DFT results

free-standing (001) slab of polar orthorhombic (Pca21) HfO2 with 12 cation layers, polarized along c, with OH⁻ and H⁺ bound to the positive and negative surfaces respectively, each at a coverage of 1 per 26 Å² / one-shot HSE06 on r²SCAN+rVV10 orbitals and geometries (remark: this method missed its lab check; sensitive to the arrangement of H; the k-mesh can miss a band edge) / ionisation energy (from the bulk band edge, polarization's positive face) 7.90 eV / ionisation energy (from the bulk band edge, polarization's negative face) 7.26 eV
freestanding (112)-oriented tetragonal ZrO2 (P42/nmc) thin film with a thickness of 8 cation layers, indexed in a 3.6 × 3.6 × 5.2 Å basis, double-sided H2O adsorption, 1 per side per 37 Å² cell / one-shot HSE06 on r²SCAN+rVV10 orbitals and geometries (remark: this method missed its lab check; it may have no barrier to the lower form; sensitive to the arrangement of H; only metastable; the k-mesh can miss a band edge) / ionisation energy (from the bulk band edge, mean of both faces) 8.39 eV